DD-PBE0 on r2SCAN+rVV10 geometries run on TiO2:Sr,Ta (rutile, 1 Sr_Ti + 2 Ta_Ti in 8 f.u.), lowest arrangement found, stress-free, space group Cm (remark: not checked against measurements) finished: calculated band gap = 4.0 eV
PBEsol run on P21/c ZrO2 co-doped with 3.12% Y and 3.12% Ga on the cation sublattice, charge-compensated by vacancies on 1.56% of O sites, stress-free, one quasi-random Zr30YGaO63 cell (remark: not checked against measurements) finished: calculated band gap (counting any defect levels) = 3.6 eV
HSE06 on r2SCAN+rVV10 geometries run on polar orthorhombic (Pca21) HfO2 with Sn on 3.12% of the cation sites and uncompensated vacancies on 3.12% of the O sites, stress-free, one quasi-random Hf31SnO62 cell, uniform polarization reversal with the polar and spacer layers swapping roles (remark: another path to the same state is lower) finished: calculated band gap (at the transition state) = 2.8 eV
HSE06 on r2SCAN+rVV10 geometries run on O-doped wurtzite Ga0.75Sc0.25N with O on 12.5% of anion sites and charge-compensating vacancies on 4.17% of cation sites, stress-free, one quasi-random Ga34Sc12N42O6 cell (remark: this method missed its lab check) finished: calculated band gap (counting any defect levels) = 3.3 eV
HSE06 on r2SCAN+rVV10 geometries run on P21/c HfO2 co-doped with 6.25% La and 3.12% Ce on the cation sublattice, charge-compensated by vacancies on 1.56% of O sites, stress-free, one quasi-random Hf29La2CeO63 cell (remark: not checked against measurements) finished: calculated band gap (counting any defect levels) = 3.6 eV
r2SCAN run on t-HfO2:Al (P42/nmc) with 6.25% Al on the cation sublattice and 1.56% charge-compensating V_O on the O sublattice, stress-free, one quasi-random Hf30Al2O63 cell (remark: not checked against measurements; the tetragonal cell is distorted, and is tetragonal only on average) finished: calculated band gap (counting any defect levels) = 4.8 eV
DD-PBE0 on r2SCAN+rVV10 geometries run on rutile-phase TiO2 with 1 substitutional Ge on the Ti sublattice per 16-formula-unit supercell, stress-free, space group Fmmm (remark: not checked against measurements) finished: calculated band gap = 3.0 eV
HSE06 run on t-phase Hf0.5Zr0.5O2 (space group P42/nmc) with 3.12 cation% Ga and 3.12 cation% Ta, stress-free, one quasi-random Hf15Zr15GaTaO64 cell (remark: not checked against measurements) finished: calculated band gap (counting any defect levels) = 5.7 eV
r2SCAN run on (Gd, Nb) co-doped monoclinic ZrO2 (P21/c) with 6.25% Gd and 6.25% Nb on the cation sites, stress-free, one quasi-random Zr28Gd2Nb2O64 cell (remark: not checked against measurements; 4f levels left out) finished: calculated band gap (counting any defect levels) = 3.5 eV
HSE06 on r2SCAN+rVV10 geometries run on w-AlN:Gd with Gd at 33.3% of cation sites, (0001) film at +2% biaxial strain, one quasi-random Al32Gd16N48 cell, lowest unconstrained path found for polarization reversal in 48 formula units (remark: 4f levels left out) finished: calculated band gap (at the transition state) = 3.3 eV
LDA run on TiO2:N,F (rutile, 1 N_O + 1 F_O in 16 f.u.), lowest arrangement found, stress-free, space group Fmm2 (remark: not checked against measurements) finished: calculated band gap = 1.7 eV
HSE06 on r2SCAN+rVV10 geometries run on antipolar o-Hf0.5Zr0.5O2 (Pbca) with 9.38% Cd cation substitution compensated by 4.69% vacancies on the O sublattice, stress-free, one quasi-random Zr15Hf14Cd3O61 cell (remark: not checked against measurements) finished: calculated band gap (counting any defect levels) = 4.7 eV
HSE06 on r2SCAN+rVV10 geometries run on polar orthorhombic (Pca21) ZrO2 with Ce on 12.5% of the cation sites, with the dopants filling adjacent cation planes in turn, normal to the polar phase's a axis, stress-free, Zr28Ce4O64 cell, uniform polarization reversal with the polar and spacer layers swapping roles finished: calculated band gap (at the transition state) = 4.0 eV
PBEsol run on w-Al0.83Sc0.17N:In with In at 2.08% of cation sites, stress-free, one quasi-random Al39Sc8InN48 cell (remark: the same calculation in HSE06 missed its lab check) finished: calculated band gap (counting any defect levels) = 3.7 eV
HSE06 on r2SCAN+rVV10 geometries run on La,Nb-codoped polar orthorhombic HfO2 (Pca2₁) with 12.5% La and 12.5% Nb on the cation sites, stress-free, one quasi-random Hf24La4Nb4O64 cell, uniform polarization reversal through the tetragonal structure finished: calculated band gap (at the transition state) = 4.6 eV
HSE06 on r2SCAN+rVV10 geometries run on NaCl-type Al0.67Sc0.33N with 2.08% Mg and 2.08% Ti substitution on the cation sublattice, stress-free, one quasi-random Al30Sc16TiMgN48 cell (remark: this method missed its lab check) finished: calculated band gap (counting any defect levels) = 2.2 eV
HSE06 on r2SCAN+rVV10 geometries run on planar-constrained hexagonal h-GaN with 16.7% of the cations replaced by Nd, stress-free, one quasi-random Ga40Nd8N48 cell (remark: this method missed its lab check; 4f levels left out) finished: calculated band gap (counting any defect levels) = 2.3 eV
r2SCAN+rVV10 run on antiparallel bilayer of H-MoTe2 in AbA CbC stacking, sites lettered from the bottom, anions in capitals (remark: not checked against measurements) finished: calculated band gap = 1.2 eV
PBEsol on r2SCAN+rVV10 geometries run on bulk Hf0.5Zr0.5O2 (orthorhombic, Pca2_1, No. 29), ordered alloy, at +2% biaxial strain in its (111) plane (remark: not checked against measurements) finished: calculated band gap = 4.0 eV
HSE06 on r2SCAN+rVV10 geometries run on polar orthorhombic (Pca21) Hf0.5Zr0.5O2 with Fe on 18.8% of the cation sites and compensating vacancies on 4.69% of the O sites, stress-free, one quasi-random Hf13Zr13Fe6O61 cell, uniform polarization reversal with oxygen crossing the cation planes, through Pbcm (remark: an electronic state is unsure) finished: calculated band gap (at the transition state) = 3.2 eV
PBEsol run on monoclinic Hf0.5Zr0.5O2, space group P21/c, with Ce substituted on 12.5% of the cation sublattice, clamped to the polar phase's (001) plane at +2% biaxial strain, in its own lowest orientation, one quasi-random Hf14Zr14Ce4O64 cell (remark: not checked against measurements) finished: calculated band gap (counting any defect levels) = 2.1 eV
HSE06 on r2SCAN+rVV10 geometries run on polar orthorhombic (Pca21) HfO2 with Gd on 6.25% of the cation sites, Ce on 3.12% of the cation sites and compensating vacancies on 1.56% of the O sites, stress-free, one quasi-random Hf29Gd2CeO63 cell (remark: not checked against measurements; 4f levels left out) finished: calculated band gap (counting any defect levels) = 3.6 eV
PBEsol run on HfO2:Zr in the polar orthorhombic phase at 50% cation substitution, the dopants filling adjacent (010) cation planes in turn, stress-free, Hf16Zr16O64 cell finished: calculated band gap (counting any defect levels) = 4.1 eV
HSE06 on r2SCAN+rVV10 geometries run on 4H hexagonal DyAlO3, stress-free, space group P31c (remark: not checked against measurements; the 4H hexagonal cell's phonons weren't tested; 4f levels left out) finished: calculated band gap = 6.8 eV
HSE06 run on ZrO2 (polar orthorhombic Pca2₁) doped with Ba on 6.25% of the cation sublattice and charge-balanced by vacancies on 3.12% of O sites, stress-free, one quasi-random Zr30Ba2O62 cell (remark: not checked against measurements) finished: calculated band gap (counting any defect levels) = 5.3 eV
HSE06 on r2SCAN+rVV10 geometries run on polar orthorhombic (Pca21) Hf0.5Zr0.5O2 with Ge on 6.25% of the cation sites, (001) film at +2% biaxial strain, one quasi-random Hf15Zr15Ge2O64 cell (remark: not checked against measurements) finished: calculated band gap (counting any defect levels) = 5.6 eV
HSE06 on r2SCAN+rVV10 geometries run on perovskite SrTiO3, (111) film at -0.5% biaxial strain, space group P-1 (remark: not checked against measurements; its symmetry isn't settled) finished: calculated band gap = 3.4 eV
r2SCAN run on polar orthorhombic (Pca21) HfO2 with Si on 6.25% of the cation sites, (001) film at 0% biaxial strain, one quasi-random Hf30Si2O64 cell (remark: not checked against measurements) finished: calculated band gap (counting any defect levels) = 5.0 eV
rev-vdW-DF2 with spin-orbit coupling run on stack of α-In2Se3-type In2S3 (fourfold side up), α-In2Se3-type In2S3 (fourfold side down) and α-In2Se3-type In2S3 (fourfold side up) (bottom to top) in AcBbA BcCaB CbAaC stacking, sites lettered from the bottom, anions in capitals (remark: not checked against measurements) finished: calculated band gap = 0.8 eV
r2SCAN+rVV10 run on Pbca-phase Hf0.5Zr0.5O2:Sc (Sc on 6.25% of cation sites) with compensating vacancies on 1.56% and further uncompensated vacancies on 3.12% of O sites, stress-free, one quasi-random Hf15Zr15Sc2O61 cell (remark: not checked against measurements) finished: calculated band gap (counting any defect levels) = 1.0 eV
r2SCAN run on wz-AlN with Si and compensating vacancies on 6.25% and 2.08% of the cation lattice sites, respectively, (0001) film at +3% biaxial strain, one quasi-random Al44Si3N48 cell (remark: the same calculation in HSE06 missed its lab check) finished: calculated band gap (counting any defect levels) = 3.1 eV
HSE06 on r2SCAN+rVV10 geometries run on planar-constrained hexagonal h-Al0.75Sc0.25N with 2.08% of the cations replaced by Y, stress-free, one quasi-random Al35Sc12YN48 cell (remark: this method missed its lab check) finished: calculated band gap (counting any defect levels) = 3.0 eV